DFT results

ZrNiSi₂(100) [Pmn2₁], 3.9-Å-thick slab by PET-OMat-S (machine-learned potential) -> surface energy per unit area 1.44 J m-2